amorphous Al2O3 with 7.2 OH per 100 Å² of surface, reaction CoCp(CO)2 → Co(CO)2* + C5H5* (CoCp(CO)2 = dicarbonyl(cyclopentadienyl)cobalt), lateral cell area: 1.11 nm² by HSE06-D3(BJ)//r²SCAN+rVV10 (remark: r2SCAN+rVV10 missed its lab check on barriers; a higher saddle may lie on the way; includes a surface proton's move; one patch of a glass that a learned potential made; other bonds change too; the saddle covers only part of the step; the slab has a lower form) => energy barrier with respect to the adsorbed state 2.11 eV